Computed values

Compound; System; Theory; Remark; Result
gaseous Ga(AsH3); name: (arsine)gallium; ωB97X-D3(BJ); -; "Hirshfeld partial charge on gallium -0.09 e; Hirshfeld charge on the arsine ligand 0.09 e; Hirshfeld atomic spin population of gallium 0.83; Hirshfeld spin population on the arsine ligand 0.17"
the reaction Ta(cyclo[CCHCHCHCH])* → Ta* + cyclo[CCHCHCHCH]* on Si-terminated TaSi2(10-12); -; r2SCAN+rVV10//rev-vdW-DF2; the same calculation in rev-vdW-DF2 missed its lab check; activation energy from the adsorbed reactant 3.40 eV